First-principles data

crystal & space group & case & theory & result \\
\hline
Nb2W2S7Te & P1 & neutral S vacancy (site 1 of 7), 24-atom cell & HSE06+D3(BJ) & density of states within about 0.4 eV of the Fermi energy 0.230 states/eV per atom \\
HfSnS4 & Imma & Al substituting for Hf, 1 in 4 & DFT (PBEsol) & substitutional energy 2.60 eV \\
2H-tantalum diselenide & P63/mmc, #194 & Au-for-Ta substitution (Au_Ta), 1/8 substitution & rVV10 & substitutional energy 2.68 eV \\
tetragonal NiAu4Cu5 & P4/mmm, #123 & - & r2SCAN+rVV10 & density of states within about 0.2 eV of the Fermi energy 0.343 states/eV per atom \\